- GaLa2Ni2 (space group Cmmm): SOGGA average DOS within approximately ±0.4 eV of the Fermi level 0.784 states/eV per atom
- Hf4N6TiZr (space group P3): DFT-r2SCAN average DOS within approximately ±0.4 eV of the Fermi level 0.268 states/eV per atom